crystal  case  functional  remark  ΔE relative to the stoichiometric interface, H2 reference at 0 K, uncorrected [eV per H added]
short-circuited TaN(111)/Hf0.5Zr0.5O2(001)/TaN(111) capacitor with a polar Pca2_1 film and Ta-terminated electrodes  8 cation planes thick, ordered alloy, rock-salt TaN strained to fit the film, abrupt single-domain model, polarization counted from cubic fluorite, with 1/2 H added for each outermost cation at its top interface, polarized toward the top interface  LDA on r²SCAN+rVV10 geometries  not checked against measurements; an electrode reconstructed; an electrode reconstructed in the reference capacitor; includes any change in the interface's reconstruction  -1.28